r2SCAN+rVV10 predicts that a (010)-oriented monoclinic C6H4Cl3CsN2O3 surface (space group No. 11) (outermost layer O, subsurface H) has an outward relaxation of surface O atoms relative to the slab center of -0.30 Å.

DFT (r2SCAN) predicts that a (010)-oriented orthorhombic intermetallic PuCoAl surface (space group No. 38) (outermost layer Pu, subsurface Co) has an outward relaxation of surface Pu atoms relative to the slab center of -0.04 Å.

DFT (r2SCAN) gives a (10-10)-oriented NiAs-type vanadium phosphide surface (outermost layer P, subsurface 2 V) an outward relaxation of surface P atoms relative to the slab center of 0.01 Å.

DFT (r2SCAN) predicts that a (010)-oriented orthorhombic Y4GaCBi surface (space group No. 63) (outermost layer Y, subsurface Y and Bi) has an outward relaxation of surface Y atoms relative to the slab center of -0.21 Å.

DFT (r2SCAN) predicts that the (100) surface plane of orthorhombic magnesium niobium sulfide (MgNb2S4) (space group No. 58) (outermost layer 2 S, subsurface MgNb2) has an outward relaxation of surface S atoms relative to the slab center of 0.05 Å.

DFT (r2SCAN) gives the (010) surface of Cu2ZnSiS4 (space group Pc) (ending in CuZnS2 over SiS) an outward relaxation of surface Zn atoms relative to the slab center of -0.61 Å, an outward relaxation of surface S atoms relative to the slab center of 0.10 Å and an outward relaxation of surface Cu atoms relative to the slab center of -0.57 Å.

DFT (r2SCAN) predicts that a (100)-oriented cubic intermetallic Y12Ni6Pb surface (space group No. 204) (outermost layer Ni, subsurface 4 Y and Y4Ni4Pb) has an outward relaxation of surface Ni atoms relative to the slab center of -1.10 Å.

DFT (r2SCAN) predicts that a (110)-oriented cubic intermetallic HfNiCuIn surface (space group No. 216) (outermost layer HfNiCuIn, subsurface HfNiCuIn) has an outward relaxation of surface Hf atoms relative to the slab center of -0.01 Å, an outward relaxation of surface Ni atoms relative to the slab center of -0.18 Å, an outward relaxation of surface Cu atoms relative to the slab center of -0.03 Å and an outward relaxation of surface In atoms relative to the slab center of 0.10 Å.

r2SCAN+rVV10 predicts that the (10-1) surface plane of monoclinic barium indium phosphide (BaIn2P2) (space group No. 11) (outermost layer In, subsurface 2 P) has an outward relaxation of surface In atoms relative to the slab center of -0.55 Å.

r2SCAN+rVV10 predicts that a (010)-oriented monoclinic Sr6Se5S surface (space group No. 12) (outermost layer Sr2Se2, subsurface Sr2SeS) has an outward relaxation of surface Sr atoms relative to the slab center of -0.16 Å and an outward relaxation of surface Se atoms relative to the slab center of 0.00 Å.

r2SCAN+rVV10 predicts that a (11-20)-oriented rhombohedral Cu3NbTe3Se surface (space group No. 160) (outermost layer a half-occupied layer of Cu2Te2, subsurface CuNbTeSe) has an outward relaxation of surface Cu atoms relative to the slab center of -0.30 Å and an outward relaxation of surface Te atoms relative to the slab center of 0.03 Å.

DFT (r2SCAN) gives the (110) surface plane of monoclinic iridium silicide (Ir4Si5) (space group No. 11) (outermost layer Si, subsurface Si and 3 Si) an outward relaxation of surface Si atoms relative to the slab center of -0.28 Å.

DFT (r2SCAN) gives the (010) surface plane of monoclinic barium fluoride (Ba3F8) (space group No. 8) (outermost layer a half-occupied layer of BaF2, subsurface F) an outward relaxation of surface Ba atoms relative to the slab center of -0.50 Å and an outward relaxation of surface F atoms relative to the slab center of -0.47 Å.

DFT (r2SCAN) gives the (100) surface of TaIr (space group Pmma) (ending in TaIr over TaIr) an outward relaxation of surface Ta atoms relative to the slab center of 0.11 Å and an outward relaxation of surface Ir atoms relative to the slab center of -0.18 Å.

r2SCAN+U gives the (103) surface plane of orthorhombic magnesium nickel oxide (Mg2NiO3) (space group No. 71) (outermost layer Mg2NiO3, subsurface Mg2NiO3) an outward relaxation of surface Mg atoms relative to the slab center of -0.02 Å, an outward relaxation of surface O atoms relative to the slab center of 0.02 Å and an outward relaxation of surface Ni atoms relative to the slab center of -0.04 Å.

r2SCAN+U predicts that the (110) surface of MoSi2O6 (space group C2/c) (ending in O over MoO) has an outward relaxation of surface O atoms relative to the slab center of 0.07 Å.

r2SCAN+rVV10 predicts that a (101)-oriented triclinic C28H28Br2Cd2N4O10 surface (space group No. 2) (outermost layer a half-occupied layer of H, subsurface H, O, H, a half-occupied layer of H and 2 H) has an outward relaxation of surface H atoms relative to the slab center of -0.49 Å.

DFT (r2SCAN) predicts that the (111) surface plane of cubic hafnium tantalum nitride (Hf3TaN) (space group No. 221) (outermost layer a half-occupied layer of N, subsurface Hf3Ta) has an outward relaxation of surface N atoms relative to the slab center of -0.42 Å.

DFT (r2SCAN) gives the (110) surface plane of orthorhombic GaAsO4 (gallium arsenate) (space group No. 20) (outermost layer GaO, subsurface O) an outward relaxation of surface Ga atoms relative to the slab center of -1.53 Å and an outward relaxation of surface O atoms relative to the slab center of -1.18 Å.

DFT (r2SCAN) predicts that a (0001)-oriented hexagonal intermetallic Ba3Al5 surface (space group No. 194) (outermost layer a half-occupied layer of Ba, subsurface Al) has an outward relaxation of surface Ba atoms relative to the slab center of -0.69 Å.

DFT (r2SCAN) predicts that the (100) surface of Mn2FeB2 (space group P4/mbm) (ending in half a plane of Fe over B) has an outward relaxation of surface Fe atoms relative to the slab center of -0.04 Å.

DFT (r2SCAN) gives the (101) surface plane of tetragonal cerium ruthenium silicide (CeRu2Si2) (space group No. 139) (outermost layer a half-occupied layer of Ce, subsurface Ru) an outward relaxation of surface Ce atoms relative to the slab center of -0.28 Å.

DFT (r2SCAN) predicts that a (102)-oriented tetragonal intermetallic CaTaRh2 surface (space group No. 123) (outermost layer Rh, subsurface CaTa) has an outward relaxation of surface Rh atoms relative to the slab center of -0.23 Å.

DFT (r2SCAN) predicts that the (101) surface plane of tetragonal Mg (magnesium) (space group No. 139) (outermost layer Mg, subsurface Mg) has an outward relaxation of surface Mg atoms relative to the slab center of 0.05 Å.